Simulation summary

reaction Ti(CH3)2Cp2* → Ti(CH3)2(Cp)* + (Cp)* on Si-terminated C54-TiSi2(111) precovered with 8.8 Si per nm², 1.82 nm² of surface per periodic cell; optB88-vdW//rev-vdW-DF2 (remark: the same calculation in rev-vdW-DF2 missed its lab check on clean surfaces' barriers; a pose with a barely broken bond is lower; an adsorbed state may be short-lived; the search may have missed a lower arrangement of the layer); activation barrier relative to the adsorbed reactant 1.35 eV
the reaction Ru(cyclo[C(C(CH3)2)CHCHC(CH3)CHCH])(chd)* → Ru(chd)* + cyclo[C(C(CH3)2)CHCHC(CH3)CHCH]* on Ru(10-11), chd: 1,3-cyclohexadiene; r²SCAN+rVV10//rev-vdW-DF2 (remark: the same calculation in rev-vdW-DF2 missed its lab check; an adsorbate's ring lies on the surface, and has nearly left its metal; the saddle has no imaginary mode on a rigid slab; the barrier may be too low, as DFT didn't follow the whole path); activation barrier relative to the adsorbed reactant 0.65 eV
the reaction BH3* → BH2* + H* on Mo(321) precovered with 16.2 B per nm², 1.11 nm² cell; r²SCAN+rVV10//rev-vdW-DF2 (remark: the same calculation in rev-vdW-DF2 missed its lab check on clean surfaces' barriers; the barrier may be too high, as the path starts above the reactants' lowest state; the surface itself rearranges; the layer rearranges into a higher form than its reference, and a lower one may exist; the search may have missed a lower arrangement of the layer); activation barrier relative to the adsorbed reactant 0.67 eV; activation energy of the reverse reaction from the separately adsorbed products 0.85 eV; apparent activation barrier, referenced to the gas-phase reactant -2.17 eV; TS energy shift, covered minus clean surface, gas-referenced 0.91 eV
reaction Al(CH3CH(CH2)CH3)* → Al* + CH3CH(CH2)CH3* on Al/Cu-terminated θ-CuAl2(101); RPBE//rev-vdW-DF2; activation barrier relative to the adsorbed reactant 0.97 eV
reaction Ni(iPr-amd)2* → Ni(iPr-amd)* + iPr-amd* on Ni/Si-terminated NiSi(111) precovered with 2.6 Si per nm², 1.54 nm² cell, iPr-amd: N,N'-diisopropylacetamidinate; RPBE//rev-vdW-DF2 (remark: the surface itself rearranges; the layer rearranges into a higher form than its reference, and a lower one may exist; the path may rise further; only an estimate, as no saddle converged); activation barrier relative to the adsorbed reactant 1.59 eV
AlI3* → AlI2* + I* on Rh-precovered Al/Rh-terminated RhAl(110) (15.8 Rh/nm²), 1.01 nm² of surface per periodic cell; r²SCAN+rVV10//rev-vdW-DF2 (remark: the same calculation in rev-vdW-DF2 missed its lab check on clean surfaces' barriers; the surface itself rearranges; a bond is so stretched that an adsorbate may be little more than its pieces; an adsorbed state may be short-lived; it may split as it lands; a ligand has nearly left the adsorbed molecule); activation barrier relative to the adsorbed reactant 0.35 eV
reaction Al(C2H5)(dmap)* → Al(C2H5)* + dmap* on Al/Cu-terminated η2-CuAl(001) (axes b < c < a), dmap: 1-dimethylamino-2-propoxide; optB88-vdW//rev-vdW-DF2 (remark: the same calculation in rev-vdW-DF2 missed its lab check; DFT didn't follow the whole path); activation barrier relative to the adsorbed reactant 0.96 eV
CH2CH(CH2)NH* → CH2CH(CH2)N* + H* on the Al-terminated NiAl(100) surface; r²SCAN+rVV10//rev-vdW-DF2 (remark: the same calculation in rev-vdW-DF2 missed its lab check); activation barrier relative to the adsorbed reactant 1.91 eV
the reaction Ta(NH3)(Cp)* → Ta(NH3)* + (Cp)* on N-terminated ε-TaN(10-11); rev-vdW-DF2 (remark: this method missed its lab check; the barrier may be far too high, as the path may not begin at the reactant's lowest pose; DFT didn't follow the whole path); activation barrier relative to the adsorbed reactant 1.44 eV
the reaction HMe-amd* → Me-amd* + H* on Co(0001), HMe-amd: N,N'-dimethylacetamidine, Me-amd: N,N'-dimethylacetamidinate; rev-vdW-DF2 (remark: this method missed its lab check); activation barrier relative to the adsorbed reactant 0.53 eV; apparent activation barrier, referenced to the gas-phase reactant -1.00 eV
reaction CoCp(CO)2* → Co(CO)2* + (Cp)* on Si-terminated CoSi2(111) precovered with 6.1 Co per nm², 1.49 nm² of surface per periodic cell; r²SCAN+rVV10//rev-vdW-DF2 (remark: the same calculation in rev-vdW-DF2 missed its lab check on clean surfaces' barriers; may include the slab's own magnetism; an adsorbed state may be short-lived; it may split as it lands; DFT didn't follow the whole path); activation barrier relative to the adsorbed reactant 0.34 eV
CHCOH* → CHCO* + H* on Al/Ru-terminated RuAl(110); optB88-vdW//rev-vdW-DF2 (remark: the same calculation in rev-vdW-DF2 missed its lab check); activation barrier relative to the adsorbed reactant 0.94 eV; apparent activation barrier, referenced to the gas-phase reactant -2.35 eV